crystal & space group & system & functional & remark & result & lab value \\
\hline
monoclinic Ag4CuI5 & C2/m & - & r2SCAN+rVV10 & - & calculated electronic band gap 1.6 eV & - \\
Li5Si2B12 & P21/m & elements: B and Si & r2SCAN & - & minimum B/Si site-exchange energy 1.65 eV & - \\
LaSnS & P4/nmm & - & r2SCAN+rVV10 & - & formation energy from the elements -1.7 eV atom⁻¹ & - \\
monoclinic Ag2ZnGeTe4 & Pc & - & r2SCAN's bands fitted to HSE06's (with spin-orbit coupling) & - & Eg of the adopted band structure in HSE06 with spin-orbit interaction 0.96 eV & - \\
monoclinic SrBi2O4 & C2/m & - & r2SCAN & - & density 7.11 g/cm3; cohesive energy per atom 4.39 eV atom⁻¹ & density = 7.392 g/cm³ (from XRD lattice parameters) \\
rhombohedral ScAlF6 & R-3 & temperature: 300 & Boltzmann equation in PET-MAD, on a structure that the potential relaxed and DFT didn't & - & relative coherence contribution to the lattice thermal conductivity at 300 K (BTE, machine-learned potential) 8.20 %; relative contribution of four-phonon processes to the scattering of heat-carrying modes at 300 K, from the Boltzmann transport equation with a machine-learned potential 14.5 %; Λ at κ_cum/κL = 0.5 (MLP-based phonon BTE, 300 K) 5.3 nm; κ_lat (a axis, 300 K, MLIP-BTE) 4.75 W m-1 K-1; lattice thermal conductivity along the b axis at 300 K from the Boltzmann transport equation with a machine-learning potential 4.75 W m-1 K-1; κL along c at 300 K (MLIP-BTE) 6.13 W m-1 K-1 & - \\
orthorhombic CrCoB3 & Cmcm & - & r2SCAN & - & volume 8 Å3/atom & - \\
orthorhombic Co2Ni & Cmcm & - & r2SCAN & - & formation energy from the elements 0.0 eV atom⁻¹ & - \\
Ca2Fe3Sb(PO4)6 & R3 & (2-1-16) surface & r2SCAN+U & perhaps lowered by a distortion & γ_surf 0.9 J m⁻² & - \\
tetragonal AgAl3As2Se2 & P-4m2 & - & HSE06 & - & κL along the highest-κL direction (BTE, HSE06, 300 K) 4.13 W m-1 K-1; fraction of bulk lattice thermal conductivity retained at a grain size of 50 nm at 300 K (HSE06) 63 % & - \\
orthorhombic Hf2ZrO3N2 & Cmcm & - & HSE06 & - & calculated min. direct gap 4.43 eV & - \\
Ti2NbVW2Zn & I4mm & - & r2SCAN & - & bulk modulus K 175 GPa & - \\
γ-Bi2MoO6 & - & - & r2SCAN & - & calculated EP at the smallest direct gap 0.02 eV & - \\
rhombohedral RbBaTiTaO6 & R3m & - & r2SCAN & - & shear modulus 38 GPa; E-modulus 103 GPa & - \\
rhombohedral Sr2YN2 & R-3m & - & r2SCAN & - & volume 23 Å3/atom & - \\
rhombohedral TlErSe2 & R-3m & - & r2SCAN+rVV10 & - & shear modulus 28 GPa; E-modulus 71 GPa & - \\